Calculated properties

1. P41212 MgAs4(101) on P312 SrGeTeO6(11-20): r2SCAN+rVV10 work of separation W_sep 1.45 J m⁻², minimum atom–atom distance between film and substrate 1.75 Å, dipole-induced potential shift at the interface -0.632 eV
2. MnCo3Ge2 (P-3m1): DFT (r2SCAN) heat of formation -0.19 eV atom⁻¹
3. Fm-3m Ag(110) on I4122 CdAs2(110): r2SCAN+rVV10 with HSE06 band edges (remark: this method failed a lab check: a barrier's change between two metals on one substrate) electron injection barrier 0.207 eV, hole injection barrier 0.702 eV
4. AuZn(110)/CdZnTe2(100) [zincblende (110)]: r2SCAN+rVV10 with HSE06 band edges (remark: this method failed a lab check: a barrier's change between two metals on one substrate) electron injection barrier 0.822 eV, hole injection barrier 0.708 eV
5. Pt(110)/NaInSe2(10-14): r2SCAN+rVV10 with HSE06 band edges (remark: this method failed a lab check: a barrier's change between two metals on one substrate) electron injection barrier 0.0809 eV, hole injection barrier 1.70 eV
6. film of Ti5Si3(10-10) on Au(100), lattice match 4: r2SCAN+rVV10 work of separation W_sep 3.88 J m⁻², minimum atom–atom distance between film and substrate 2.53 Å, contact potential Vc -1.55 eV
7. film of PtSb(10-10) on Y3GaO6(110), lattice match 2: r2SCAN+rVV10 minimum atom–atom distance between film and substrate 2.12 Å, dipole-induced potential shift at the interface 1.15 eV
8. I41/amd Sn(100) on F-43m AlAs(110): r2SCAN+rVV10 with HSE06 band edges (remark: this method failed a lab check: a barrier's change between two metals on one substrate) electron injection barrier 0.913 eV, hole injection barrier 1.07 eV
9. a-ZrO2/Cr3Ta interface: DFT (r2SCAN) (remark: a learned potential made the glass; this method failed a lab check: effective work function on HfO₂) effective work function (EWF) 4.04 eV
10. Cr(110) on a wurtzite-structured ZnO(10−10) substrate: r2SCAN+rVV10 metal–substrate distance 1.20 Å
11. MgAl2Se4(0001)/SrZrN2(10-14) heterojunction: r2SCAN+rVV10 with HSE06 band edges VBO (MgAl2Se4 − SrZrN2) -1.50 eV, CBO (MgAl2Se4 − SrZrN2) -0.685 eV
12. film of Mg(0001) on Ti5Se4(110): r2SCAN+rVV10 work of separation W_sep 0.815 J m⁻², minimum atom–atom distance between film and substrate 2.85 Å, contact potential Vc 0.236 eV
13. film of InAs(110) on rhombohedral GeTe(11-20): r2SCAN+rVV10 work of separation W_sep 0.857 J m⁻², minimum atom–atom distance between film and substrate 2.65 Å, dipole-induced potential shift at the interface -0.271 eV
14. ZnGa2O4(110)/PtAs2(110) heterojunction, lattice match 2: r2SCAN+rVV10 with HSE06 band edges VBO (ZnGa2O4 − PtAs2) -2.62 eV, CBO (ZnGa2O4 − PtAs2) 1.09 eV
15. LiSiSe2 (P-1): hybrid DFT (HSE06) calculated Eg^dir 2.61 eV, calculated electronic band gap Eg with SOC included 2.56 eV
16. SrGa2As2O7 (R32): DFT (r2SCAN) heat of formation -2.01 eV atom⁻¹
17. a-Al2O3/Ta3Mo interface: r2SCAN with HSE06 band edges (remark: a learned potential made the glass; doubtful) hole injection barrier 4.53 eV
18. BaMg2O3 (P-3m1): DFT (r2SCAN) magnetic moment per atom 0.00 μB per atom
19. AlGaAs2(112) [zincblende (110)]/ErNiSb(110) heterojunction: r2SCAN+rVV10 with HSE06 band edges (remark: 4f levels left out) VBO (AlGaAs2 − ErNiSb) -0.521 eV, CBO (AlGaAs2 − ErNiSb) 0.831 eV
20. film of Ti(0001) on Ag3AsS4(010): r2SCAN+rVV10 minimum atom–atom distance between film and substrate 2.30 Å, dipole-induced potential shift at the interface -0.812 eV
21. Ba2ZnSb2(010)/CdAs2O6(10-10) heterojunction: r2SCAN+rVV10 with HSE06 band edges VBO (Ba2ZnSb2 − CdAs2O6) 4.64 eV, CBO (Ba2ZnSb2 − CdAs2O6) 1.03 eV
22. film of Si3Ge(112) [diamond structure (110)] on La2Hf2O7(110): r2SCAN+rVV10 work of separation W_sep 1.20 J m⁻², minimum atom–atom distance between film and substrate 1.69 Å, dipole-induced potential shift at the interface 2.03 eV
23. film of Ag2SO4(001) on AgLaOS(001), lattice match 2: r2SCAN+rVV10 minimum atom–atom distance between film and substrate 2.32 Å, dipole-induced potential shift at the interface 1.41 eV
24. film of CsBr(110) on Tl2O(0001): r2SCAN+rVV10 work of separation W_sep 0.259 J m⁻², minimum atom–atom distance between film and substrate 3.84 Å, dipole-induced potential shift at the interface -0.558 eV
25. film of Ti(10-10) on Lu2SiO5(20-1): r2SCAN+rVV10 minimum atom–atom distance between film and substrate 1.93 Å, dipole-induced potential shift at the interface 1.21 eV
26. film of A15 W(110) on Au(110): r2SCAN+rVV10 work of separation W_sep 4.26 J m⁻², minimum atom–atom distance between film and substrate 2.67 Å, contact potential Vc -0.908 eV
27. In0.9375Ga0.0625P/GaAs on GaAs(001): HSE06 + spin-orbit coupling CBO (GaAs − In0.9375Ga0.0625P) 0.150 eV, VBO (In0.9375Ga0.0625P − GaAs) -0.300 eV, calculated energy gap of In0.9375Ga0.0625P 1.45 eV, calculated energy gap of GaAs 1.30 eV
28. ZnTe(100)/tetragonal BaTiO3(100) heterojunction: r2SCAN+rVV10 with HSE06 band edges VBO (ZnTe − BaTiO3) 3.13 eV, CBO (ZnTe − BaTiO3) 1.88 eV
29. ThCu2P2(0001)/SnSe2(0001) heterojunction: r2SCAN+rVV10 with HSE06 band edges VBO (ThCu2P2 − SnSe2) 0.775 eV, CBO (ThCu2P2 − SnSe2) -0.145 eV
30. film of Pt5Se4(001) on Ca4As2O(001): r2SCAN+rVV10 (remark: this method failed a lab check: work of separation) work of separation W_sep 1.25 J m⁻²
31. R-3c Al2O3(01-12) on P42/mnm SnO2(100), fit 2: r2SCAN+rVV10 with HSE06 band edges VBO (Al2O3 − SnO2) -0.715 eV, CBO (Al2O3 − SnO2) 4.63 eV
32. I4/mmm MoSi2(001) on F-43m ZnS(110): r2SCAN+rVV10 (remark: this method failed a lab check: work of separation) work of separation W_sep 1.16 J m⁻²